DFT results

HISS run on Cd2Mg3ZnS6 [P1] (remark: doubtful: it includes the strain energy of another functional's geometry) finished: alloy formation enthalpy from the Cc parent compounds CdZn2S3 and CdMg2S3 = 3.054 meV/atom
HISS run on CdMgS3Zn [Cc, no. 9] (remark: doubtful: it includes the strain energy of another functional's geometry) finished: alloy formation enthalpy from the Cc parent compounds CdZn2S3 and CdMg2S3 = 2.869 meV/atom
HISS run on Cd2MgS6Zn3 [P1, no. 1] (remark: doubtful: it includes the strain energy of another functional's geometry) finished: alloy formation enthalpy from the Cc parent compounds CdZn2S3 and CdMg2S3 = 3.872 meV/atom